Calculated properties

| formula | symmetry | case | method | remark | result |
|---|---|---|---|---|---|
| orthorhombic Y-Cd compound YCd3 | Cmcm, #63 | r²SCAN geometry, c < a < b setting | LAK + Boltzmann transport with a constant relaxation time | the same calculation in r2SCAN missed its lab check on Hall coefficients for a constant mean free path; the mean Hall coefficient's sign depends on the scattering that is assumed | ordinary weak-field Hall coefficient at 295 K (negative if electron-like) (field along a) -1.26 ×10⁻¹⁰ m³/C; ordinary weak-field Hall coefficient at 295 K (negative if electron-like) (field along b) -1.14 ×10⁻¹⁰ m³/C; ordinary weak-field Hall coefficient at 295 K (negative if electron-like) (field along c) 0.639 ×10⁻¹⁰ m³/C; ordinary weak-field Hall coefficient at 295 K (negative if electron-like) (averaged over directions) -0.589 ×10⁻¹⁰ m³/C |
| alloy Au0.917Sn0.083 with atoms randomly distributed on an fcc lattice | - | - | r²SCAN | - | lattice constant a 4.160 Å; mean Au-Au bond length 2.937 Å; mean Au-Sn bond length 2.964 Å; mean Sn-Sn bond length 3.144 Å |
| the gas-phase dissociative electron attachment e⁻ + CF2BrI → CF2I + Br⁻ | - | - | PBE0-D3(BJ)//ωB97X-D3(BJ) | not checked against measurements | thermochemical threshold energy at 0 K -0.65 eV |
| bare W(110) | - | reaction Hf(MeCp)2Me(OMe) → Hf(MeCp)2(OMe)* + Me* (Hf(MeCp)2Me(OMe) = methoxo(methyl)bis(methylcyclopentadienyl)hafnium) at a full inhibitor layer of butanal (bound by butanal → C4H7O* + ½ H2; 4.0 per nm²), 1.48 nm² cell | r2SCAN+rVV10 | not checked against measurements | reaction energy (from the separated reactants to the adsorbed products) 1.20 eV |
| NMe3 adsorbed on dried amorphous SiO2, with strained, exposed Si and 1.4 free OH per nm² | - | undissociated, 0.69 molecules/nm² | r2SCAN+rVV10 | one small patch, and a learned potential made the glass; the surface is metastable, as it has a lower form | net Bader charge on the adsorbate 0.08 e; vacuum level shift on adsorption -1.12 eV |
| Σ85 (760)[001] symmetric tilt grain boundary in fcc Al | - | - | r²SCAN | not checked against measurements; may depend on the cell's size | work of separation 1.92 J/m² |
| the reaction 1/2 [NiCl2]2(g) + 6 SiH3Cl(g) → NiSi2(s) + 4 SiCl2(g) + 9 H2(g) | - | - | rev-vdW-DF2 | this method missed its lab check, putting depositions too far uphill | electronic reaction energy 1.42 eV; reaction free energy with each gas at 1 bar (200 °C) -2.58 eV; reaction free energy with each gas at 1 bar (300 °C) -3.31 eV; reaction free energy with each gas at 1 bar (400 °C) -4.06 eV |
| gas-phase dissociation InCl2(OEt) → InCl(OEt) + Cl | - | - | PBE0-D3(BJ)//ωB97X-D3(BJ) | not checked against measurements | bond dissociation energy at 0 K 3.63 eV |
| free-standing (101) slab of polar orthorhombic (Pca21) HfO2 with 8 cation layers | - | polar axis along c, under +3% biaxial strain, 1 OH⁻ adsorbed on the positive surface and 1 H⁺ on the negative surface per 39 Å² cell | r2SCAN+rVV10 | not checked against measurements | mean cation Bader charge in cation layer 1 (counted from the polarization's positive face) 2.62 e; mean cation Bader charge in cation layer 2 (counted from the polarization's positive face) 2.64 e; mean cation Bader charge in cation layer 3 (counted from the polarization's positive face) 2.66 e; mean cation Bader charge in cation layer 4 (counted from the polarization's positive face) 2.66 e; mean cation Bader charge in cation layer 5 (counted from the polarization's positive face) 2.67 e; mean cation Bader charge in cation layer 6 (counted from the polarization's positive face) 2.66 e |
| hexagonal La2O3 | P-3m1 | interstitial H next to interstitial O, charge 0, spin 1/2, about Cs symmetry, nucleus: O with 1 O at 2.02 Å and 4 La at 2.32 to 2.54 Å, with the most spin | HSE | this charge is never the stable one | net p spin on the atom (in its PAW sphere) 0.434 electrons |
| initially unpassivated, dimerized germanium (100) in the buckled p(2×2) structure, after taking up 6.3 HBr per nm² by adsorption | - | 1.28 nm² surface cell | r2SCAN+rVV10 | a rebuilt layer, which a real surface needn't reach | mean Bader charge before the modification (surface Ge bonded to 1 H of the added atoms) -0.06 e; mean Bader charge after the modification (surface Ge bonded to 1 H of the added atoms) 0.32 e; mean length of the intact back bonds to Ge before the modification (surface Ge bonded to 1 H of the added atoms) 2.501 Å; mean length of the intact back bonds to Ge after the modification (surface Ge bonded to 1 H of the added atoms) 2.439 Å |
| rutile TiO2 with 1 Ti replaced by Sc and 1 by P in a supercell of 8 formula units | - | lowest-energy config. found, zero-stress cell, s.g. Cm, ideal-rutile axes a ≤ b, monodomain, const. strain, 0 K | r2SCAN+rVV10 with PBEsol's Born charges and ε∞ | this method missed its lab check; the cell is polar, so this may be a frozen ferroelectric's response; undoped rutile TiO2 comes out much too soft | permittivity between fields of ±1 MV/cm (along b) 109; polarization induced by 1 MV/cm (along b, in the stiffer sense) 7.96 μC/cm²; energy density stored at 1 MV/cm (along b, in the stiffer sense) 3.76 J/cm³; polarization induced by 1 MV/cm (along b, in the softer sense) 11.09 μC/cm²; energy density stored at 1 MV/cm (along b, in the softer sense) 5.58 J/cm³ |